DFT results

InGaZnO₄ in the amorphous phase, O atom (of a hydroxyl; neighbours Ga at 1.88 Å (which has 4 O), Zn at 2.09 Å (5 O), Zn at 2.25 Å (5 O); H at 0.974 Å; 0.97 Å from the defect) at interstitial H (charge +1; as a hydroxyl; nearest metals Ga at 2.4 Å, Zn at 2.5 Å, Zn at 2.7 Å, Zn at 2.8 Å and Ga at 3.0 Å) by r2SCAN (remark: such values missed their lab check; a learned potential made the glass) → ¹⁷O QCC (C_Q) -6.09 MHz, asymmetry ηQ of the quadrupole coupling tensor 0.87
wurtzite GaN (0001) slab model (space group P63mc, 3 cation layers, no substrate), 3 H⁺ on the negative surface balanced by as many OH⁻ on the positive surface, adsorbed in a 35 Å² (2×2) cell by r2SCAN+rVV10 (remark: not checked against measurements) → ratio of mid-film to bulk polar displacement along the bulk polar direction 101 %, absolute in-plane polar displacement of the cations with respect to the anions at mid-film 0.004 Å, polar shift of the cation sublattice against the anion sublattice at the slab center, toward the positive face 0.644 Å
a-Ta₂O₅ (4.7 OH/nm²), dicarbonyl(cyclopentadienyl)(ethyl)ruthenium adsorbed, A = 1.27 nm² per cell by optB88-vdW//r2SCAN+rVV10 (remark: not checked against measurements; one patch of a glass that a learned potential made; the slab has a lower form) → adsorption energy for molecular (undissociated) adsorption, negative if favorable -1.30 eV
bare Ru(0001), reaction RuO4 → RuO3* + O* at a full inhibitor layer of butylamine (bound by BuNH2 → C4H10N* + ½ H2; 2.5 per nm²), 1.57 nm² cell, gas at 10 Pa by transition-state theory on r2SCAN+rVV10 (remark: not checked against measurements; from a constrained structure, not a true saddle; with estimated vibrations) → Arrhenius Ea of the reaction from the adsorbed state at 250 °C 0.46 eV, log10(ν / s⁻¹) of the reaction out of the adsorbed state at 250 °C 13.2, log10 of the forward rate constant from the adsorbed state (s⁻¹) at 250 °C 8.7, log10 of the rate constant of the reverse reaction in s⁻¹ at 250 °C 9.4, log10 of the forward rate per site in s⁻¹ at 250 °C, ignoring the reverse reaction 4.3
Be-doped rock-salt MgO (2 Be replacing Mg in 16 formula units), one quasi-random cell, (001) film at +1% biaxial strain, space group P1, pseudocubic axes a ≤ b, single domain at 0 K and fixed strain by r2SCAN+rVV10 with PBEsol's Born charges and ε∞ (remark: not checked against measurements; r2SCAN+rVV10 missed a lab check of how strain shifts anatase's soft mode; r2SCAN+rVV10 misses the rise in permittivity seen in real (Be,Mg)O films) → out-of-plane induced polarization at 1 MV/cm (softer sense) 0.69 μC cm⁻², out-of-plane energy storage density at 1 MV/cm (softer polarity) 0.35 J/cm³
rutile TiO₂ with 1 Ti replaced by Zn and 2 by Ta in a supercell of 8 formula units, minimum-energy arrangement among those tried, cell and ions relaxed to zero stress, Imm2 by r2SCAN+rVV10 (remark: not checked against measurements) → fraction of O character at the top of the valence band 0.99, Ti character of the CBM 0.88, O character of the CBM 0.06, Ta character of the CBM 0.05
an As dangling bond (backed by one Al, one Ga and one In) with added F near the interface of Al2O3 on As-terminated In0.5Ga0.5As(001), 1.1 Å into the In0.5Ga0.5As from interface 1, the upper As-terminated (001) face of In0.5Ga0.5As against Al2O3 by HSE06 (remark: one site in one model; the site was built around H, so may be tight; a lower structure may be missing; the passivant doesn't stay bonded at the defect; the defect moves or rebonds away from this site; not checked against measurements) → E_bind of F (isolated-atom reference, positive = stable against loss of the atom), same charge 0 with and without the atom 5.36 eV, E_bind of F (isolated-atom reference, positive = stable against loss of the atom), same charge -1 with and without the atom 5.19 eV, F BE w.r.t. isolated atom (Fermi level at In₀.₅Ga₀.₅As VB maximum, positive = bound) 4.80 eV, binding energy relative to an isolated F atom with the Fermi level at midgap of In₀.₅Ga₀.₅As (positive = bound) 5.06 eV, fluorine binding energy referenced to the isolated atom in the n-type limit (Fermi energy at the CBM of In₀.₅Ga₀.₅As, positive if favorable) 5.32 eV
3-layer MoS₂ with AbA CaC AcA stacking, bottom-up stacking notation, uppercase anions by LDA (remark: not checked against measurements; the LDA lacks long-range dispersion) → interlayer E_bind (per interface) 12.82 meV/Å^2